First-principles data

Formula; Case; Functional; Remark; Result
gas-phase oxidative addition Mo(EtCp)2 + Si2H6 → Mo(EtCp)2(SiH3)2; -; PBE0-D3(BJ)//ωB97X-D3(BJ); the same calculation in ωB97M-V missed its lab check on transition metals' reaction enthalpies; molar reaction enthalpy ΔrH at T = 298 K -182.9 kJ/mol
homogeneous gas reaction in which WO2Cl2 and GeH4 swap ligands to yield WH(O)2Cl and GeH3Cl; -; PBE0-D3(BJ)//ωB97X-D3(BJ); not checked against measurements; molar reaction enthalpy ΔrH at T = 298 K 64.3 kJ/mol
gas-phase silylation reaction SnCl2 + SiHCl3 → Sn(SiCl3)Cl + HCl; -; ωB97M-V//ωB97X-D3(BJ); not checked against measurements; "molar reaction enthalpy ΔrH at T = 298 K 127.0 kJ/mol; Gibbs free energy change for the reaction at 100 °C and 1 bar 129.5 kJ/mol; Gibbs free energy change for the reaction at 200 °C and 1 bar 131.2 kJ/mol; Gibbs free energy change for the reaction at 300 °C and 1 bar 132.9 kJ/mol; Gibbs free energy change for the reaction at 400 °C and 1 bar 134.7 kJ/mol"
homogeneous gas reaction in which Rh(CH2CHCH2)(CO)2 and GeH4 swap ligands to yield RhH(CO)2 and GeH3CH2CHCH2; -; ωB97M-V//ωB97X-D3(BJ); not checked against measurements; "molar reaction enthalpy ΔrH at T = 298 K 123.4 kJ/mol; Gibbs free energy change for the reaction at 100 °C and 1 bar 99.9 kJ/mol; Gibbs free energy change for the reaction at 200 °C and 1 bar 93.5 kJ/mol; Gibbs free energy change for the reaction at 300 °C and 1 bar 87.1 kJ/mol; Gibbs free energy change for the reaction at 400 °C and 1 bar 80.7 kJ/mol"
the gas-phase oxidative addition Pt(CH3)2(CO)2 + CH4 → PtH(CH3)3(CO)2; -; PBE0-D3(BJ)//ωB97X-D3(BJ); "the same calculation in ωB97M-V missed its lab check on transition metals' reaction enthalpies; the path may end in a higher isomer of the product"; molar reaction enthalpy ΔrH at T = 298 K 141.1 kJ/mol
the gas-phase abstraction Al(CH3CH(CH3)O)(CH3)2 + F → Al(CH3CH(CH3)O)(CH2)(CH3) + HF; -; r2SCAN-D4//ωB97X-D3(BJ); -; molar reaction enthalpy ΔrH at T = 298 K -157.9 kJ/mol
reaction of Sc(CH3O)2Cl with CH3OH to form Sc(CH3O)3 and HCl in the gas phase; -; ωB97M-V//ωB97X-D3(BJ); this method missed its lab check on transition metals' reaction enthalpies; "molar reaction enthalpy ΔrH at T = 298 K 44.7 kJ/mol; Gibbs free energy change for the reaction at 100 °C and 1 bar 49.2 kJ/mol; Gibbs free energy change for the reaction at 200 °C and 1 bar 50.9 kJ/mol; Gibbs free energy change for the reaction at 300 °C and 1 bar 52.6 kJ/mol; Gibbs free energy change for the reaction at 400 °C and 1 bar 54.3 kJ/mol"
the gas-phase reaction Hf(CH3)2Cp2 + Si(OH)3(Si(OH)3) → Hf(Si(OH)3)(CH3)2Cp + Si(OH)3(cyclo[CHCHCHCHCH]); "second reactant: a molecular model of an oxygen vacancy, which is an Si-Si bond; surface modeled: silica"; ωB97M-V//ωB97X-D3(BJ); "not checked against measurements; the new group bends back onto the metal, which a surface may not allow"; "molar reaction enthalpy ΔrH at T = 298 K 153.6 kJ/mol; Gibbs free energy change for the reaction at 100 °C and 1 bar 141.6 kJ/mol; Gibbs free energy change for the reaction at 200 °C and 1 bar 138.7 kJ/mol; Gibbs free energy change for the reaction at 300 °C and 1 bar 135.7 kJ/mol; Gibbs free energy change for the reaction at 400 °C and 1 bar 132.7 kJ/mol"
gas-phase conversion of Nb(N(CH3)2)5 to Nb(N(CH3)2)4(SiH3) by Si2H6 with elimination of SiH3N(CH3)2; -; PBE0-D3(BJ)//ωB97X-D3(BJ); not checked against measurements; molar reaction enthalpy ΔrH at T = 298 K 2.7 kJ/mol
formation of PtF5 and SiCl3F from PtF6 and SiCl3 via gas-phase abstraction; -; ωB97M-V//ωB97X-D3(BJ); "this method missed its lab check on transition metals' reaction enthalpies; strong spin-orbit coupling is left out"; "molar reaction enthalpy ΔrH at T = 298 K -477.9 kJ/mol; Gibbs free energy change for the reaction at 100 °C and 1 bar -482.7 kJ/mol; Gibbs free energy change for the reaction at 200 °C and 1 bar -483.8 kJ/mol; Gibbs free energy change for the reaction at 300 °C and 1 bar -484.8 kJ/mol; Gibbs free energy change for the reaction at 400 °C and 1 bar -485.7 kJ/mol"
the gas-phase abstraction Si(OCH3)4 + F → Si(OCH2)(OCH3)3 + HF; -; r2SCAN-D4//ωB97X-D3(BJ); -; molar reaction enthalpy ΔrH at T = 298 K -169.6 kJ/mol
the gas-phase silylation TaH3Cp2 + SiH4 → TaH3(SiH3)Cp + CpH; -; ωB97M-V//ωB97X-D3(BJ); not checked against measurements; "molar reaction enthalpy ΔrH at T = 298 K 259.9 kJ/mol; Gibbs free energy change for the reaction at 100 °C and 1 bar 236.5 kJ/mol; Gibbs free energy change for the reaction at 200 °C and 1 bar 229.8 kJ/mol; Gibbs free energy change for the reaction at 300 °C and 1 bar 223.0 kJ/mol; Gibbs free energy change for the reaction at 400 °C and 1 bar 216.1 kJ/mol"
formation of ScBr2 and SiBrCl3 from ScBr3 and SiCl3 via gas-phase abstraction; -; CCSD(T)//ωB97X-D3(BJ); the same calculation in ωB97M-V missed its lab check on transition metals' reaction enthalpies; molar reaction enthalpy ΔrH at T = 298 K 59.5 kJ/mol
reaction of SnCl2 with HI to form SnClI and HCl in the gas phase; -; r2SCAN-D4//ωB97X-D3(BJ); -; molar reaction enthalpy ΔrH at T = 298 K -13.3 kJ/mol
gas-phase Ti(CH3CH(CH3)O)4 + HCOOH → Ti(CH3CH(CH3)O)3(HCOO) + CH3CH(CH3)OH; -; ωB97M-V//ωB97X-D3(BJ); this method missed its lab check on transition metals' reaction enthalpies; "molar reaction enthalpy ΔrH at T = 298 K -6.8 kJ/mol; Gibbs free energy change for the reaction at 100 °C and 1 bar -13.9 kJ/mol; Gibbs free energy change for the reaction at 200 °C and 1 bar -16.4 kJ/mol; Gibbs free energy change for the reaction at 300 °C and 1 bar -19.1 kJ/mol; Gibbs free energy change for the reaction at 400 °C and 1 bar -21.9 kJ/mol"
gas-phase ligand exchange SiH2Cl2 + SiH4 → SiH3Cl + SiH3Cl; -; PBE0-D3(BJ)//ωB97X-D3(BJ); not checked against measurements; molar reaction enthalpy ΔrH at T = 298 K 7.8 kJ/mol
gas-phase oxidative addition RhCp + HF → RhHCpF; -; ωB97M-V//ωB97X-D3(BJ); this method missed its lab check on transition metals' reaction enthalpies; "molar reaction enthalpy ΔrH at T = 298 K -94.1 kJ/mol; Gibbs free energy change for the reaction at 100 °C and 1 bar -45.7 kJ/mol; Gibbs free energy change for the reaction at 200 °C and 1 bar -32.2 kJ/mol; Gibbs free energy change for the reaction at 300 °C and 1 bar -18.6 kJ/mol; Gibbs free energy change for the reaction at 400 °C and 1 bar -5.1 kJ/mol"
formation of MoCl3 and SiCl4 from MoCl4 and SiCl3 via gas-phase abstraction; -; CCSD(T)//ωB97X-D3(BJ); the same calculation in ωB97M-V missed its lab check on transition metals' reaction enthalpies; molar reaction enthalpy ΔrH at T = 298 K -134.4 kJ/mol
abstraction reaction Ga(CH3)3 + Br → Ga(CH2)(CH3)2 + HBr in the gas phase; -; PBE0-D3(BJ)//ωB97X-D3(BJ); -; molar reaction enthalpy ΔrH at T = 298 K 45.8 kJ/mol
reaction of TaF5 with CH3SH to form Ta(CH3S)F4 and HF in the gas phase; -; ωB97M-V//ωB97X-D3(BJ); this method missed its lab check on transition metals' reaction enthalpies; "molar reaction enthalpy ΔrH at T = 298 K 66.7 kJ/mol; Gibbs free energy change for the reaction at 100 °C and 1 bar 71.4 kJ/mol; Gibbs free energy change for the reaction at 200 °C and 1 bar 72.8 kJ/mol; Gibbs free energy change for the reaction at 300 °C and 1 bar 74.1 kJ/mol; Gibbs free energy change for the reaction at 400 °C and 1 bar 75.3 kJ/mol"
the gas-phase ligand exchange SiH2(CH3)2 + SiH4 → SiH3CH3 + SiH3CH3; -; CCSD(T)//ωB97X-D3(BJ); not checked against measurements; molar reaction enthalpy ΔrH at T = 298 K 2.7 kJ/mol
insertion channel of the gas-phase SiHCl + AlH(CH3)2 reaction leading to Al(SiH2Cl)(CH3)2; -; PW6B95-D3(BJ)//ωB97X-D3(BJ); -; molar reaction enthalpy ΔrH at T = 298 K -190.4 kJ/mol
gas-phase oxidative addition of Cl2 to Rh(CH2CHCH2)(CO)2 to form Rh(CH2CHCH2)Cl2(CO)2; -; PW6B95-D3(BJ)//ωB97X-D3(BJ); the same calculation in ωB97M-V missed its lab check on transition metals' reaction enthalpies; molar reaction enthalpy ΔrH at T = 298 K -199.4 kJ/mol
homogeneous gas reaction in which RuCl2(CO)3 and Al(CH3)3 swap ligands to yield Ru(CH3)Cl(CO)3 and Al(CH3)2Cl; -; ωB97M-V//ωB97X-D3(BJ); not checked against measurements; "molar reaction enthalpy ΔrH at T = 298 K -89.2 kJ/mol; Gibbs free energy change for the reaction at 100 °C and 1 bar -91.3 kJ/mol; Gibbs free energy change for the reaction at 200 °C and 1 bar -92.1 kJ/mol; Gibbs free energy change for the reaction at 300 °C and 1 bar -92.9 kJ/mol; Gibbs free energy change for the reaction at 400 °C and 1 bar -93.7 kJ/mol"
reaction of TaBr4I with HI to form TaBr3I2 and HBr in the gas phase; -; ωB97M-V//ωB97X-D3(BJ); this method missed its lab check on transition metals' reaction enthalpies; "molar reaction enthalpy ΔrH at T = 298 K 13.2 kJ/mol; Gibbs free energy change for the reaction at 100 °C and 1 bar 14.0 kJ/mol; Gibbs free energy change for the reaction at 200 °C and 1 bar 14.4 kJ/mol; Gibbs free energy change for the reaction at 300 °C and 1 bar 14.7 kJ/mol; Gibbs free energy change for the reaction at 400 °C and 1 bar 15.1 kJ/mol"
homogeneous gas reaction in which GaH(CH3)2 and AlH3 swap ligands to yield GaH2(CH3) and AlH2(CH3); -; PW6B95-D3(BJ)//ωB97X-D3(BJ); not checked against measurements; molar reaction enthalpy ΔrH at T = 298 K -12.0 kJ/mol
homogeneous gas reaction in which RuOF4 and SiH2Cl2 swap ligands to yield RuOClF3 and SiH2ClF; -; PBE0-D3(BJ)//ωB97X-D3(BJ); not checked against measurements; molar reaction enthalpy ΔrH at T = 298 K -81.1 kJ/mol
vapor-phase protonolysis (C5H5)Ru(CO)2Et + PH3 → Ru(C2H5)(PH2)(CO)2 + CpH; -; PW6B95-D3(BJ)//ωB97X-D3(BJ); the same calculation in ωB97M-V missed its lab check on transition metals' reaction enthalpies; molar reaction enthalpy ΔrH at T = 298 K 162.0 kJ/mol
the gas-phase ligand exchange Rh(acac)(cod) + AlCl3 → Rh(cod)Cl + Al(acac)Cl2; acac: acetylacetonate, cod: 1,5-cyclooctadiene; ωB97M-V//ωB97X-D3(BJ); not checked against measurements; "molar reaction enthalpy ΔrH at T = 298 K -84.2 kJ/mol; Gibbs free energy change for the reaction at 100 °C and 1 bar -90.9 kJ/mol; Gibbs free energy change for the reaction at 200 °C and 1 bar -92.7 kJ/mol; Gibbs free energy change for the reaction at 300 °C and 1 bar -94.5 kJ/mol; Gibbs free energy change for the reaction at 400 °C and 1 bar -96.3 kJ/mol"
ligand exchange between MoF5 and SiH3N(CH3)2 to give Mo(N(CH3)2)F4 and SiH3F in the gas phase; -; PBE0-D3(BJ)//ωB97X-D3(BJ); not checked against measurements; molar reaction enthalpy ΔrH at T = 298 K -129.5 kJ/mol
abstraction reaction Ga(C2H5)3 + F → Ga(C2H4)(C2H5)2 + HF in the gas phase; -; PW6B95-D3(BJ)//ωB97X-D3(BJ); -; molar reaction enthalpy ΔrH at T = 298 K -196.5 kJ/mol
homogeneous gas reaction in which SnHCl and AlH3 swap ligands to yield SnH2 and AlH2Cl; -; ωB97M-V//ωB97X-D3(BJ); not checked against measurements; "molar reaction enthalpy ΔrH at T = 298 K -29.6 kJ/mol; Gibbs free energy change for the reaction at 100 °C and 1 bar -30.3 kJ/mol; Gibbs free energy change for the reaction at 200 °C and 1 bar -30.4 kJ/mol; Gibbs free energy change for the reaction at 300 °C and 1 bar -30.6 kJ/mol; Gibbs free energy change for the reaction at 400 °C and 1 bar -30.8 kJ/mol"